Calculated properties

amorphous InGaZnO4, O atom (bonded to 1 In, 1 Ga and 1 Zn; 1.70 Å from the defect) at interstitial H (charge +1; as a hydroxyl; nearest metals Ga at 2.5 Å, Zn at 2.5 Å, Zn at 2.7 Å, Ga at 2.7 Å and Ga at 2.8 Å); LAK on r2SCAN geometries (remark: such values missed their lab check; a learned potential made the glass; includes a lasting rearrangement of the glass); quadrupole coupling C_Q of ¹⁷O: 2.58 MHz